Computed values

| formula | system | theory | remark | computed VBM-referenced mean energy of the in-gap impurity band (IB) for majority spin [eV] | computed lower edge of the spin-up (majority) impurity band in the bandgap relative to E$_{V}$ [eV] | computed top of the majority-spin in-gap impurity band relative to the VBM [eV] | occupancy of the majority-spin in-gap impurity band [%] | degree of localisation on Re of the majority-spin impurity band in the gap [%] | contribution of the atoms neighboring Re to the majority-spin in-gap impurity band [%] |
|---|---|---|---|---|---|---|---|---|---|
| W-site-doped 2H-WSe$_{2}$ (P63/mmc) with an atomic ratio Re/(W + Re) of 3.12% (5.0×10²⁰ cm⁻³) | bulk layered crystal, periodic neutral dopants, undoped r2SCAN+rVV10 lattice, site symmetry mm2, no SOC | r²SCAN on r²SCAN+rVV10 geometries | not checked against measurements; another form is close in energy, and other methods may prefer it | 0.85 | 0.78 | 0.92 | 99 | 31 | 13 |